DFT results

| formula | space group | functional | remark | net moment [μB/atom] |
|---|---|---|---|---|
| AgBiCl4 | I41/a | r²SCAN+rVV10 | - | 0.00 |
| Ti3Ga4 | I4/mmm | r²SCAN | - | 0.00 |
| C15 CaNi2 | - | r²SCAN | the magnetic order is undecided | 0.13 |
| SiO2 | R-3m | r²SCAN+rVV10 | - | 0.00 |
| LuYAg2Se4 | Imma | r²SCAN+rVV10 | - | 0.00 |
| Li4Ag2In | P2/m | r²SCAN+rVV10 | - | 0.00 |
| Ca2Fe2IrO8 | C2 | r²SCAN | - | 0.00 |
| Li3Zn2OsO6 | C2/m | r²SCAN | - | 0.00 |
| Nb2MoB2 | P4/mbm | GGA-PBE | - | 0.00 |
| CsNbF6 | Fm-3m | GGA-PBE | - | 0.00 |
| Nd3Pd3Bi4 | R3 | r²SCAN | 4f moments left out | 0.00 |
| Ba2VWO6 | R-3m | r²SCAN+U | - | 0.00 |